formula, symmetry, system, functional, remark, result
Nb5Te4, "I4/m, No. 87", "substitutional Mn impurity at the Nb site (Mn(Nb)) (7-fold site), substituted fraction x = 1/15", hybrid DFT (HSE06), -, substitution energy E_sub 0.26 eV
Cu3KRb2As2, "R-3m, No. 166", -, DFT (PBEsol), -, static ε_r 13.5
AlFeGe(001) surface, "P4/nmm, No. 129", 5.5 Å slab, r²SCAN+rVV10, -, surface formation energy 1.68 J/m2
CoLaGe, "P4/nmm, No. 129", "neutral vacant Ge site (Va(Ge)), 24-atom supercell, referenced to the pure elements", DFT (r2SCAN), doubtful: it includes the strain energy of another functional's geometry, formation energy E_f 3.61 eV
rock-salt ZrN, Fm-3m, "neutral Zr vacancy, 32-atom cell", DFT (r2SCAN), -, electronic DOS in a window of about ±0.4 eV centered on the Fermi energy 0.313 states/eV per atom
Ni7Co2(11-20) surface, "P-31m, No. 162", 4.2 Å slab, DFT-LDA, doubtful: it includes the strain energy of another functional's geometry, surface formation energy 3.24 J/m2
Li4Y3LuPt4Ge4, P-43m, -, vdW-DF2, -, average electron effective mass 0.35 m_0
AuCuBa2As2, "C2/m, No. 12", -, DFT (PBEsol), -, cell volume per atom 25.7 A^3/atom
cesium tetrafluoroborate(010) surface, "Pnma, No. 62", 8.7 Å slab, vdW-DF3-opt1, -, ionization potential 8.44 eV
C15 Cr2Hf, -, "neutral vacant Cr site (Va(Cr)), 24-atom supercell, Hf-rich conditions", revTPSS, -, formation energy E_f 3.77 eV
Sc6Zr2O, C2/m, "(100) surface, 11.6 Å film", hybrid DFT (HSE06), doubtful: it includes the strain energy of another functional's geometry, surface formation energy 1.37 J/m2
Mo3Nb2Ti(010) surface, "Cmm2, No. 35", 4.5 Å slab, DFT (r2SCAN), -, theoretical band gap 0.00 eV
Sc4InN3, P63/mmc, "neutral Sc-on-In antisite, 48-atom cell, from the pure elements", r²SCAN+SOC, doubtful: it includes the strain energy of another functional's geometry, formation energy E_f 1.69 eV
ZnNa2PH(100) surface, "P2_1/m, No. 11", 17.9 Å slab, HISS, -, theoretical E_g (direct) 1.816 eV
InZr2C, "R-3m, No. 166", -, MS1, -, electronic DOS in a window of about ±0.4 eV centered on the Fermi energy 0.327 states/eV per atom
discandium carbide, "P-3m1, No. 164", "substitutional P impurity at the C site (P(C)), substituted fraction x = 1/9", DFT (PBEsol), -, electronic DOS in a window of about ±0.4 eV centered on the Fermi energy 0.839 states/eV per atom
MnY2KO5, "Immm, No. 71", -, r²SCAN+rVV10, -, net magnetic moment μ 0.44 μB/atom
InCuAg2S4, "I-4, No. 82", "neutral vacant Ag site (Va(Ag)) (site 2 of 2), 32-atom supercell, referenced to the pure elements", r²SCAN+SOC, -, formation energy E_f 1.63 eV
Ta4PtSnTe12, "P-1, No. 2", -, PET-OMat-S (machine-learned potential), doubtful: it includes the strain energy of another functional's geometry, excess enthalpy over a mechanical mixture of C2/m PtTa2Te6 and C2/m SnTa2Te6 4.255 meV/atom
Co8N(111) surface, "Fm-3m, No. 225", 12.3 Å slab, hybrid DFT (HSE06), "doubtful: the run may have ended in a false, metastable or unconverged electronic or spin state", work function Φ 4.73 eV
TaScBa2O6, "P4/mmm, No. 123", "neutral Ta self-interstitial (Ta(i)), 30-atom supercell, referenced to the pure elements", DFT-LDA, doubtful: it includes the strain energy of another functional's geometry, formation energy E_f 5.40 eV
SnHgCu2Se3S, "Cm, No. 8", -, hybrid DFT (HSE06), doubtful: it includes the strain energy of another functional's geometry, excess enthalpy over a mechanical mixture of I-42m Cu2HgSnSe4 and I-42m Cu2HgSnS4 2.410 meV/atom
orthorhombic antimony selenide, -, "nanosheet, 2-layer", PET-OMAD-S+D3(BJ) (machine-learned potential), -, energy of cleavage 0.85 J/m2
CrCaF6, "R-3, No. 148", "neutral vacant F site (Va(F)), 32-atom supercell, referenced to the pure elements", r²SCAN+rVV10, doubtful: it includes the strain energy of another functional's geometry, formation energy E_f 3.16 eV
ordered Mg0.5Zn0.5S0.25Te0.75, "Pm, No. 6", "neutral vacant Te site (Va(Te)) (site 2 of 3), 32-atom supercell, referenced to the pure elements", DFT (PBEsol), -, formation energy E_f 2.90 eV
InY5Te4(001) surface, "I4/m, No. 87", 9.1 Å slab, PET-OMAD-S (machine-learned potential), -, surface formation energy 0.53 J/m2
Mn2AlSi, I4/mmm, "(100) surface, 5.6 Å film", PBEsol+DMFT, -, largest local d moment surviving at long times in the paramagnet 3.146 μB; largest instantaneous d-electron local moment 3.364 μB
ordered FrCl0.25Br0.75, "Pm-3m, No. 221", "substitutional S impurity at the Br site (S(Br)), substituted fraction x = 1/12", r²SCAN+D3(BJ)-ATM, -, net μ_spin per cell 1 μB; maximum spin magnetic moment on a single atom 0.891 μB
ordered Hf0.2Ti0.8C(110) surface, "I4/m, No. 87", 9.8 Å slab, r²SCAN-L, -, electronic DOS in a window of about ±0.2 eV centered on the Fermi energy 0.151 states/eV per atom
Ga6Ni2Co, "P-3m1, No. 164", -, GAM, -, electronic DOS in a window of about ±0.2 eV centered on the Fermi energy 0.499 states/eV per atom
CoNiTi4, "P4/mmm, No. 123", -, DFT (PBEsol), doubtful, maximum spin magnetic moment on a single atom 0.428 μB
RuB, P63/mmc, "(10-10) surface, 9.8 Å film", DFT (PBEsol), -, work function Φ 5.20 eV